Calculations on LaTlSe2 (R-3m) with DFT-LDA yield an electron band mass of 0.95 m_e.
With AM05, we obtain for BeZnTe2 (Pna21) (remark: doubtful) an electron band mass of 0.37 m_e.
Calculations on SnGeSe2 (Pm) (+1.5% uniaxial strain along [010]) with r2SCAN+rVV10 (remark: doubtful) yield an electron band mass of 0.24 m_e.
With WC, we obtain for TlNiAlF6 (P312) (+2.4% (0001) biaxial strain) (remark: doubtful) an electron band mass of 5.46 m_e.
Calculations on LiLa2AgO2S2 (P-4m2) with HSE12s yield an electron band mass of 0.38 m_e.
With HSE06 hybrid DFT, we obtain for InB3N4 (Amm2) (+1.5% (010) biaxial strain) (remark: doubtful: two programs disagree under PBEsol) an electron band mass of 0.79 m_e.
With MVS, we obtain for AuBSe2 (I-42d) an electron band mass of 0.16 m_e.
With r2SCAN meta-GGA, we obtain for BaMgAsH (P4/nmm) an electron band mass of 0.59 m_e.